Calculated properties

## one sulfur atom introduced into the amorphous Ru50Ta50 structure, in one cell, at the most stable site, with nearby atoms Ta 2.38, Ru 2.39, Ta 2.40, Ta 2.54, Ta 2.57, Ru 2.58, Ta 2.74, Ta 2.85 Å away
r²SCAN results
remark: a learned potential made the glass
frequency of the lowest of three localized S vibrations with the host held fixed: 229 cm⁻¹
second-highest of the three vibrational frequencies of S in the frozen host: 300 cm⁻¹
highest of the three S vibrational frequencies with host atoms fixed: 424 cm⁻¹